DFT results

Crystal	Symmetry	System	Functional	Remark	γ$_{surf}$ [J m-2]
cubic La$_3$Tl	Pm$\bar{3}$m, cubic	(110) surface	r2SCAN	-	0.93
hexagonal titanium digermanide	P6$_2$22, hexagonal	(21$\bar{3}$1) surface	r2SCAN	-	1.44
monoclinic ZrSi$_2$O$_6$	C2/c, monoclinic	(110) surface	r2SCAN	-	0.96
Mg5Au4Ge	C2/m	(010) surface	r2SCAN	-	0.81
La3AuO	Pm-3m	(211) surface	r2SCAN+rVV10	-	0.98
cubic MnGa$_4$	Im$\bar{3}$m, cubic	(110) surface	r2SCAN	-	1.31
monoclinic Hf$_3$CS$_3$	P2$_1$/m, monoclinic	(001) surface	r2SCAN	-	0.35
tetragonal ScFe$_4$Al$_8$	I4/mmm, tetragonal	(100) surface	r2SCAN	-	1.69
monoclinic Pb$_2$TeO$_5$	C2/c, monoclinic	(310) surface	r2SCAN	perhaps lowered by a distortion	0.48
orthorhombic Cu$_3$TaTe$_2$Se$_2$	Cmm2, orthorhombic	(110) surface	r2SCAN+rVV10	-	0.56
hexagonal BaSb$_2$O(BO$_3$)$_2$	P6$_3$/m, hexagonal	(0001) surface	r2SCAN+rVV10	-	0.20
monoclinic Cd$_3$O$_2$S	Cc, monoclinic	(33$\bar{1}$) surface	r2SCAN	-	0.70
Cs2PbTe3	C2/m	(11-2) surface	r2SCAN+rVV10	-	0.18
orthorhombic CdBe$_2$Se$_3$	Fdd2, orthorhombic	(100) surface	r2SCAN	-	0.39
orthorhombic nickel tellurite	Pnma, orthorhombic	(100) surface	r2SCAN	-	0.57
triclinic Ca$_3$Al$_2$TiSi$_3$O$_{13}$F$_2$	P$\bar{1}$, triclinic	(10$\bar{4}$) surface	r2SCAN	-	0.90